LaKS₂ [P6₃/mmc, no. 194] / r2SCAN+D3(BJ)-ATM / heat of formation -2.27 eV atom⁻¹
La2ScInO [P4/mmm] / MACE-MPA-0 (machine-learned potential) / heat of formation -1.47 eV atom⁻¹
In₃AlCuAg [I2₁2₁2₁, no. 24] / vdW-DF2 / heat of formation 0.01 eV atom⁻¹
InZr₃ [P6₃/mmc, no. 194] / DFT-PBEsol / heat of formation -0.27 eV atom⁻¹
InAl3As2Sb2 [Pm] / DFT (LDA) / heat of formation -0.23 eV atom⁻¹
CdZn₃SSe₂Te [P1, no. 1] / DFT-PBEsol / heat of formation -0.59 eV atom⁻¹
CrFe2ScN [P4/mmm] / DFT-r2SCAN / heat of formation -0.15 eV atom⁻¹
PdYLiSi [F4̄3m, no. 216] / DFT-HSE06 / heat of formation -0.82 eV atom⁻¹
VPt2Ni2 [C2/m] / DFT-PBEsol / heat of formation -0.34 eV atom⁻¹
TaCr₅ [P6/mmm, no. 191] / RPA@r2SCAN (remark: doubtful: it includes the strain energy of another functional's geometry) / heat of formation 0.28 eV atom⁻¹
Ru2Si [P-62m] / DFT-PBEsol / heat of formation -0.33 eV atom⁻¹
Ca₆Se₃TeS₂ [C2/m, no. 12] / DFT-HSE06 / heat of formation -2.16 eV atom⁻¹
BaAl2Te4 [P4/nbm] / PET-OMAD-S (machine-learned potential) / heat of formation -0.86 eV atom⁻¹
Ag₃TiS₄ [P4̄3m, no. 215] / mBEEF / heat of formation -0.59 eV atom⁻¹
Ga₃BP₃Sb [Amm2, no. 38] / r2SCAN+SOC / heat of formation -0.28 eV atom⁻¹
Ba2HgIn [Fm-3m] / PET-OMAD-S (machine-learned potential) / heat of formation -0.47 eV atom⁻¹
Al₂In₂NSb₃ [Pmm2, no. 25] / r2SCAN+SOC / heat of formation -0.09 eV atom⁻¹
PdRuSi₂ [Fm3̄m, no. 225] / SCAN / heat of formation -0.30 eV atom⁻¹
SnMg₄SiO₈ [I4̄, no. 82] / r2SCAN+D3(BJ)-ATM / heat of formation -2.67 eV atom⁻¹
Hf₄S₃Se₃Te₂ [P3m1, no. 156] / DFT (LDA) (remark: doubtful: it includes the strain energy of another functional's geometry) / heat of formation -1.31 eV atom⁻¹
SnInAgMg [Cm, no. 8] / DFT (LDA) / heat of formation -0.04 eV atom⁻¹
Ga₇Ag [Fm3̄m, no. 225] / DFT-HSE06 / heat of formation 0.05 eV atom⁻¹
Co₂MnMg [P4/mmm, no. 123] / TM / heat of formation 0.06 eV atom⁻¹
K2Mg2AsP [P21/m], 2 + 2 superlattice / DFT-PBEsol / heat of formation -0.67 eV atom⁻¹
half-Heusler TiNiGe [F-43m] / DFT (LDA) / heat of formation -0.79 eV atom⁻¹
Ni₂TaMg [P4/mmm, no. 123] / LAK / heat of formation -0.12 eV atom⁻¹
Ti₂HfC₃ [P3m1, no. 156] / DFT-PBEsol / heat of formation -0.17 eV atom⁻¹
Cu4Zr2Se3S3 [Cm] / DFT-HSE06 / heat of formation -0.98 eV atom⁻¹
ZrIrPtAu [Pmmm] / DFT-HSE06 / heat of formation -0.81 eV atom⁻¹
PtTiZr [Imma, no. 74] / vdW-DF2 (remark: doubtful: it includes the strain energy of another functional's geometry) / heat of formation -0.69 eV atom⁻¹
Rb4SSe [P4/mmm] / mBEEF / heat of formation -1.22 eV atom⁻¹
Li₅Br₄F [R3̄m, no. 166] / LAK (remark: doubtful: it includes the strain energy of another functional's geometry) / heat of formation -2.01 eV atom⁻¹